According to DFT (r2SCAN), Sc3PtCu2 (P-3m1) has a root-mean-square Fermi velocity of 4.32 10⁵ m/s, a plasma frequency along a of 4.17 eV, a plasma frequency along b of 4.17 eV and a plasma frequency along c of 4.25 eV. At the DFT (r2SCAN) level, hexagonal Zr-Ni-Al compound ZrNiAl (P-62m) shows a root-mean-square Fermi velocity of 3.92 10⁵ m/s, a plasma frequency along a of 1.13 eV, a plasma frequency along b of 1.13 eV and a plasma frequency along c of 4.66 eV. At the DFT (r2SCAN) level, tetragonal lanthanum cobalt silicide LaCo8Si5 (I4/mcm) shows a root-mean-square Fermi velocity of 2.58 10⁵ m/s, a plasma frequency along a of 2.28 eV, a plasma frequency along b of 2.28 eV and a plasma frequency along c of 1.90 eV. At the DFT (r2SCAN) level, hexagonal Lu-Ir-Al compound Lu2Ir3Al (P6_3/mmc) shows a root-mean-square Fermi velocity of 3.62 10⁵ m/s, a plasma frequency along a of 2.68 eV, a plasma frequency along b of 2.68 eV and a plasma frequency along c of 3.24 eV. At the DFT (r2SCAN) level, rhombohedral Ta-Al compound Ta6Al7 (R-3m) shows a root-mean-square Fermi velocity of 3.52 10⁵ m/s, a plasma frequency along a of 3.84 eV, a plasma frequency along b of 3.84 eV and a plasma frequency along c of 3.20 eV. According to DFT (r2SCAN), HfCuSi (I4/mmm) has a root-mean-square Fermi velocity of 6.31 10⁵ m/s, a plasma frequency along a of 4.52 eV, a plasma frequency along b of 4.52 eV and a plasma frequency along c of 4.18 eV. According to DFT (r2SCAN), cubic Sc-Ni-Ga compound ScNi2Ga (Fm-3m) has a root-mean-square Fermi velocity of 5.09 10⁵ m/s, a plasma frequency along a of 5.39 eV, a plasma frequency along b of 5.39 eV and a plasma frequency along c of 5.39 eV. According to DFT (r2SCAN), tetragonal Mn-Ni compound Mn2Ni (I4/mmm) has a root-mean-square Fermi velocity of 3.93 10⁵ m/s, a plasma frequency along a of 4.57 eV, a plasma frequency along b of 4.57 eV and a plasma frequency along c of 5.21 eV.